First-principles data

We ran PET-OMAD-S (machine-learned potential) on ordered GaAs0.8Sb0.2 (R-3m) (remark: without LO-TO splitting) and found that its top zone-centre optical mode is 158 1/cm.
When TiMn2S6 (P-3m1) is calculated with DFT-LDA, the total magnetic moment per atom is 0.62 μB per atom.
We ran HSE06 hybrid DFT on MgAsP (C222) (applied [001]–[010] shear of +1.5%) and found that its calculated band-gap energy is 1.76 eV.
When Al3CoNi (P3m1) is calculated with PET-OMat-S (machine-learned potential), the bulk modulus B is 135 GPa.
When C4H8N2O3 (P2_1) (external pressure of 3 GPa) is calculated with DFT-LDA, the hole effective mass (harmonic mean over directions) is 2.200 m0.
When Ca3In2O6 (I4/mmm) (external pressure of 12 GPa) is calculated with RS-DDH, the strong optical absorption onset E_onset at 10 μm⁻¹ is 5.123 eV, the R at 589 nm is 8.888 %, the index of refraction n for 589 nm light is 1.849, the absorption index k at 589 nm is 0.000, the index of refraction n for 193 nm light is 2.153 and the absorption index k at 193 nm is 0.192.
When PbSbAsO6 (P312) is calculated with MACE-MPA-0 (machine-learned potential), the bulk modulus B is 99 GPa.
When Ta3WB4 (Cm) (Imm2 atomic arrangement) is calculated with DFT (PBEsol), the average volume per atom is 10.9 Å³ per atom.
We ran B3LYP on R-diniobium pentoxide (C2/m) (+2.4% [001] uniaxial strain) and found that its calculated direct band gap is 4.910 eV. As measured, unstrained Nb2O5 (orthorhombic, Pbam) has a band gap of 3.5 eV.
When InAlTeSe2 (Cm) is calculated with HSE06+D3(BJ), the CBM effective mass is 0.15 m0.
When Mg2LiAlSe4 (I-42m) is calculated with DFT (PBEsol), the D_calc is 3.361 g/cm^3, the average distance from each atom to its closest neighbor is 2.460 Å, the length of lattice vector a is 5.912 Å, the lattice constant c is 11.26 Å and the average of the 4 shortest interatomic distances from the Li site is 2.559 Å.
When KGdTe2 (R-3m) is calculated with r2SCAN meta-GGA, the total magnetic moment per atom is 1.75 μB per atom.
When Hf4BO3 (Pm-3m) (at the lattice parameters of Hf4BN3) is calculated with DFT (PBEsol), the VRH Poisson's ratio is 0.311, the polycrystalline longitudinal sound velocity is 5.047 km s⁻¹, the isotropic aggregate V_S is 2.642 km s⁻¹ and the Debye temperature derived from elastic moduli is 386.1 K.
We ran PET-OMat-S (machine-learned potential) on LaIrC2 (P41) and found that its second-order elastic constant C44 is 36.14 GPa, its VRH Poisson's ratio is 0.358, its polycrystalline longitudinal sound velocity is 4.768 km s⁻¹, its isotropic aggregate V_S is 2.244 km s⁻¹ and its Debye temperature derived from elastic moduli is 302.2 K.
We ran PET-OMAD-S (machine-learned potential) on Ti5C3P2 (R-3m) and found that its second-order elastic constant C44 is 186.5 GPa, its VRH Poisson's ratio is 0.230, its polycrystalline longitudinal sound velocity is 8.765 km s⁻¹, its isotropic aggregate V_S is 5.188 km s⁻¹ and its Debye temperature derived from elastic moduli is 753.0 K.
We ran r2SCAN meta-GGA on dicobalt boride (Fddd) (spin polarization neglected) and found that its length of lattice vector a is 4.033 Å, its b is 7.154 Å, its lattice constant c is 13.85 Å, its D_calc is 8.555 g/cm^3 and its average distance from each atom to its closest neighbor is 2.076 Å. In the lab, Co2B (I4/mcm) shows a density of 8.048 g/cm³ (X-ray).